Calculated properties

Crystal; System; Theory; Remark; Result
clean (110) surface of tungsten; "reaction [S]* + HfCpCl3 → Cl* + [S]Hf(C5H5)Cl2* (HfCpCl3 = trichloro(cyclopentadienyl)hafnium) at a full inhibitor layer of butanethiol (bound by BuSH → C4H9* + S* + ½ H2; 2.7 per nm²), at a gas pressure of 10 Pa, in a 1.48 nm² simulation cell"; transition-state theory on optB88-vdW//r²SCAN+rVV10; "not checked against measurements; an unconfirmed saddle; the product can fall back, so it assumes a further step that takes 1 s; the separated products may be too high; the top may be a constrained point on the way into the layer; with estimated vibrations"; "log10 of the net rate per site in s⁻¹, ignoring competing reactions (150 °C) -9.7; log10 of the net rate per site in s⁻¹, ignoring competing reactions (250 °C) -10.7; log10 of the net rate per site in s⁻¹, ignoring competing reactions (350 °C) -11.3"
CuAu-I ordered InGaAs₂; H–vacancy defect pair (Hᵢ–Va_As), q = 0, mostly random alloy modeled by alternating In/Ga (001) layers; DFT-r2SCAN; "such values missed their lab check; one k-point can split like atoms by about 0.3 eV"; "initial-state As 3d binding-energy shift from the perfect crystal (mean over 2 atoms 3.7 Å from the defect's centre) -0.08 eV; initial-state As 3d binding-energy shift from the perfect crystal (one atom 3.8 Å from the defect's centre) -0.13 eV; initial-state As 3d binding-energy shift from the perfect crystal (mean over 2 atoms 3.9 Å from the defect's centre) 0.14 eV; initial-state As 3d binding-energy shift from the perfect crystal (mean over 2 atoms 4.1 Å from the defect's centre) 0.24 eV; initial-state As 3d binding-energy shift from the perfect crystal (mean over 2 atoms 4.3 Å from the defect's centre) -0.09 eV; initial-state As 3d binding-energy shift from the perfect crystal (one atom 4.7 Å from the defect's centre) 0.15 eV"
Ru6 cluster on a (101)-oriented α-cristobalite SiO₂ substrate with NH₂ at an areal density of 4.9 nm⁻²; most favorable adsorption geometry found, cluster unreacted with the surface; rev-vdW-DF2; "the same calculation in r2SCAN+rVV10 missed its lab check; may include a change of the surface itself; the surface is metastable, as it has a lower form"; "energy per atom relative to the bulk metal 2.85 eV; binding energy per atom against free atoms (positive if bound) 4.31 eV; energy to split into adsorbed clusters of 4 and 2 atoms 4.78 eV"
near-interface oxygen vacancy in a-HfO₂/a-SiO₂; 0.8 Å into the amorphous SiO2 from interface 1, total charge 0, reaction: the O vacancy + H2 → 2 H on its cations; HISS; "one path at one site in one model; the bonds that change differ from those named; may include a change elsewhere in the stack; not checked against measurements"; "energy of the initial state relative to the neutral site alone and H2 in the gas 0.08 eV; energy of the transition state relative to the neutral site alone and H2 in the gas 2.94 eV; energy of the final state relative to the neutral site alone and H2 in the gas 0.95 eV"